DFT results

1. O2 adsorbed on a clean amorphous InGaZnO4 surface, coverage 0.86 per nm², intact: HSE06-D3//r²SCAN+rVV10 (remark: not checked against measurements; one small patch, and a learned potential made the glass) E_ad (negative values indicate attraction to the surface) -0.17 eV
2. silyl-transfer reaction MoOCl4 + Si2Cl6 → MoO(SiCl3)Cl3 + SiCl4 in the gas phase: ωB97X-D3(BJ) Δ‡S at 298 K and 1 bar (singlet PES, referenced to separated reactants) -195.7 J/(mol K), zero-point vibrational energy contribution to the enthalpy of activation from separated reactants along the singlet path 2.4 kJ mol⁻¹
3. α-cristobalite SiO2(101) with 4.9 single silanols per nm², C atom (in C2H5Zn; bonded to 3 H and C) of the adsorbed product of the step O-SiMe3* + ZnEt2 → O-ZnEt* + SiMe3Et (earlier: SiMe3(NMe2) binds at O-H and loses NMe2 as HNMe2), coverage 0.61 per nm²: PBEsol ΔSCF on r²SCAN+rVV10 geometries (remark: not checked against measurements; the product may have lower forms) core-level C 1s binding-energy shift (relative to C bonded to 3 H and C in gaseous ZnEt2) -0.26 eV
4. cuprostibite (Cu2Sb): GGA-PBEsol (remark: not checked against measurements) total Fermi surface area, summed over both spins 27.5 Å⁻², mean Fermi velocity v_F 9.84 ×10⁵ m/s, N(E_F) 0.290 states/(eV atom)
5. the first intermediate in the aqueous cleavage of the Si-N bond of Si(NH2)2(OH)-NHSiH3 (a cluster model of silicon nitride) by H2F3⁻, 3 further explicit waters, etchant at 1 mol/L, associative path; at this point: adduct: ωB97M-V/SMD//B3LYP-D4 Si-N WBO (bond to leaving group) 0.75, IAO partial charge of the central Si 1.81 e, charge of the departing N atom in the intrinsic atomic orbital basis -1.19 e, Wiberg bond index (WBI) for the new Si-F bond 0.47
6. baddeleyite (ZrO2), point defect Cr_Zr, in its lowest form at each charge: HSE06 (remark: not checked against measurements) defect relaxation volume for q = 0 -4.4 Å3
7. Al2O3 glass, reaction Al-O + HBr → Al-Br + H-O of one molecule with one Al-O bond, at one 1.74 Å bond picked as typical, with the attacked Al bonded to 4 O, and the leaving O to 3 Al at angles of 114° and 116° to the bond: PBE0-D3(BJ) on r²SCAN+rVV10 geometries (remark: the same calculation in r2SCAN+rVV10 missed its lab check on reaction energies; a learned potential made the glass; other bonds change too; the search is unsure in glasses with a metal; the attacked bond doesn't fully break) reaction energy ΔE referenced to the isolated molecule and the bare glass, negative if favorable 0.85 eV
8. oxygen interstitial in an asymmetric Σ27 CSL boundary of fcc rhodium, misorientation angle 35.4°, boundary planes (1 -4 1)/(-11 -4 5), site ranked 3 of 146 from the most stable by a learned potential, 1.09 solute atoms per nm²: RPBE (remark: not checked against measurements) energy of segregation from the most favorable bulk Rh site (negative for exothermic segregation) -1.97 eV